Calculated properties

At the optPBE-vdW level, TaSi₂ (tantalum disilicide) (space group No. 153) (remark: doubtful: the result may have an error that comes from the set-up or the analysis) shows an average DOS within approximately ±0.4 eV of the Fermi level of 0.307 states/eV per atom.
According to LDA, Al substituting for Mg (12-fold site) in Mg2Ge (space group P4/nmm) (1 in 16) has an average DOS within approximately ±0.4 eV of the Fermi level of 0.266 states/eV per atom.
At the LDA level, Ir substituting for Mo (site 1 of 2) in delta-MoN (space group P63mc) (12.5% Ir) shows an average DOS within approximately ±0.4 eV of the Fermi level of 0.385 states/eV per atom.
At the LDA level, MnFe (space group No. 166) shows an average DOS within approximately ±0.4 eV of the Fermi level of 1.406 states/eV per atom, a spin polarization near EF of 47.73 %, a maximum local spin moment of 1.575 Bohr magnetons, a MCA energy (positive for easy-axis anisotropy) of 0.000 meV atom⁻¹, a MAE density (easy axis if positive) of 0.004 MJ/m³ and an orbital magnetic moment of the most magnetic element of 0.041 Bohr magnetons.
According to HSE, Y₈CSe₃S₄ (space group No. 166) has an average DOS within approximately ±0.4 eV of the Fermi level of 0.299 states/eV per atom.
At the PBEsol+SOC level, a Co-on-Ni substitution (CoNi) (3-fold site) in IrNi₂AgO₆ (space group No. 146) (12.5% Co substitution) shows an average DOS within approximately ±0.4 eV of the Fermi level of 0.764 states/eV per atom, a M_tot per cell of 6.529 Bohr magnetons, a maximum local spin moment of 1.579 Bohr magnetons and a magnitude of the largest atomic orbital magnetic moment of 0.132 Bohr magnetons.
According to GGA-PBEsol, a Zn-on-Ga substitution (ZnGa) (site 3 of 4) in Ga₄AlPSb₄ (space group No. 160) (site fraction 1/12) (remark: doubtful: it relaxed to a cell whose proportions differ from the given one's by over 8%) has an average DOS within approximately ±0.4 eV of the Fermi level of 0.143 states/eV per atom.
At the LDA level, Zr₂Pt₃NiSi₄ (space group No. 115) shows an average DOS within approximately ±0.4 eV of the Fermi level of 0.408 states/eV per atom.
According to r²SCAN+SOC, Ga₃AlN₂P₂ (space group No. 160) has an average DOS within approximately ±0.4 eV of the Fermi level of 0.063 states/eV per atom.
At the rev-vdW-DF2 level, a Pt-on-Mo substitution (PtMo) in MoP (molybdenum phosphide) (space group No. 156) (site fraction 1/18) shows an average DOS within approximately ±0.4 eV of the Fermi level of 0.408 states/eV per atom.
At the r²SCAN+rVV10 level, NbRhNi8Al2 (space group P4/mmm) shows an average DOS within approximately ±0.4 eV of the Fermi level of 0.814 states/eV per atom.
At the r²SCAN+SOC level, an Au-on-Al substitution (AuAl) in Ta₂AlC MAX phase (space group No. 194) (site fraction 1/8) shows an average DOS within approximately ±0.4 eV of the Fermi level of 0.335 states/eV per atom.
At the optPBE-vdW level, the neutral Se vacancy (VSe) (next to 6 Sn) in InSn₃Se₄ (space group No. 123) (supercell of 32 atoms) shows an average DOS within approximately ±0.4 eV of the Fermi level of 0.250 states/eV per atom.
At the r²SCAN+SOC level, a Cd-on-Mg substitution (CdMg) (14-fold site) in Mg₃Ag₄Al (space group No. 139) (site fraction 1/15) shows an average DOS within approximately ±0.4 eV of the Fermi level of 0.226 states/eV per atom.
According to AM05, an Ag-on-Ir substitution (AgIr) (14-fold site) in RuIr₂NiAl₄ (space group No. 99) (site fraction 1/8) has an average DOS within approximately ±0.4 eV of the Fermi level of 0.323 states/eV per atom.
According to GGA-PBEsol, Sr₃Ca₄ (space group No. 139) has an average DOS within approximately ±0.4 eV of the Fermi level of 1.370 states/eV per atom.